First-principles data

triclinic WTi5O13 in P-1
functional: r²SCAN
ρ: 5.15 g cm⁻³
signed distance to the hull of all other phases (positive above): 23 meV per atom
energy of cohesion: 6.69 eV/atom

hexagonal CaSi2 in P63/mmc
functional: r²SCAN
formation energy from the elements: -0.4 eV/atom
experiment: CaSi2 (C12, R-3m): formation enthalpy -151 kJ/mol (298 K)

tetragonal BiAuKBr in P4/nmm
functional: optB86b-vdW
formation energy from the elements: -0.6 eV/atom

orthorhombic SiS in Cmc21
functional: r²SCAN+rVV10
κL along a at 300 K (BTE, r2SCAN): 21.44 W/(m K)
lattice contribution to the thermal conductivity along b at 300 K (Boltzmann transport, r2SCAN meta-GGA): 1.39 W/(m K)
κL,c(300 K) from DFT (r2SCAN) + phonon BTE: 16.38 W/(m K)
phonon mean-free-path at a normalised accumulated thermal conductivity of 0.5 at 300 K (Peierls–Boltzmann equation, r²SCAN): 22.5 nm
isotope-pure κph at T = 300 K, averaged over directions (BTE, r2SCAN): 13.23 W/(m K)
four-phonon scattering fraction for heat-carrying modes at 300 K from the Boltzmann transport equation with r2SCAN: 23.7 %